Computed values

compound	symmetry	case	method	remark	result
In7N3Sb4	R3	at 4 GPa	rSCAN	-	DOS within ~0.4 eV of E_F 0.191 states/eV per atom
NbMo2	Fd-3m	-	r²SCAN	doubtful	resistivity ρ at 300 K 143.9 μΩ cm
SrGaInS4	P4/nbm	-	HSE	-	compression modulus 34 GPa
CsRb3H4Se4	P1	-1% uniaxial strain along [100]	r²SCAN	-	frequency of the lowest Γ-point optical mode (negative values denote imaginary frequencies) 26.12 cm-1; mean clamped-ion dielectric constant 2.867; static refractive index n(0) averaged over directions 1.693
CoAu2In2	P3m1	-	r2SCAN+SOC	-	DOS within ~0.2 eV of E_F 0.496 states/eV per atom; maximum site-projected spin moment 1.642 Bohr magnetons; maximum absolute local orbital moment 0.078 Bohr magnetons
TaRuFe4	F-43m	-	AM05	-	calculated energy band gap 0.00 eV
Sr2PtAl	R3m	uniaxial [11-20] strain of -2%	MACE-MPA-0 (machine-learned potential)	-	frequency of the lowest Γ-point optical mode (negative values denote imaginary frequencies) 71.01 cm-1
BaMgPdZn	Cm	-	AM05	-	DOS within ~0.4 eV of E_F 0.556 states/eV per atom
SnCO2Cl	C2/m	-	r²SCAN	-	static dielectric constant 9.6
MgAl2SeS2Te	P1	-	r²SCAN	-	electron effective mass m* 0.38 m_e
AlSeCl7	P1	at 6 GPa	MACE-MPA-0+D3(BJ) (machine-learned potential)	without LO-TO splitting	highest-frequency Γ mode without LO–TO splitting 548 cm-1
ordered Ga0.8Al0.2P0.6As0.4	R3m	-	r²SCAN	-	cell volume per atom 21.3 Å3/atom